TPSSh gives Be$_3$Cd$_2$Zn$_2$Se$_7$ (beryllium cadmium zinc selenide) (Cm, #8) a calculated widest gap near the Fermi level of 2.041 eV and a calculated gap between filled and empty levels of 2.041 eV.
HSE06 gives a neutral N interstitial in GaAl4B3N8 (Cm) (48-atom cell) (remark: doubtful: the cell isn't fully relaxed) a calculated widest gap near the Fermi level of 2.853 eV, a calculated gap between filled and empty levels of 2.243 eV, a net spin moment of the cell of 1 μB and a largest spin moment on one atom of 0.247 μB.
r2SCAN+rVV10 gives Se substituting for Zn in spinel Ga$_2$ZnO$_4$ (1 in 4) a calculated widest gap near the Fermi level of 1.170 eV and a calculated gap between filled and empty levels of 1.170 eV.
HSE06 gives a neutral Hg-on-Te antisite (next to 1 Cd, 1 Hg and 2 Zn) in Cd$_2$HgZnTe$_4$ (cadmium mercury zinc telluride) (Pm, #6) (32-atom cell) a calculated widest gap near the Fermi level of 1.121 eV and a calculated gap between filled and empty levels of 1.121 eV.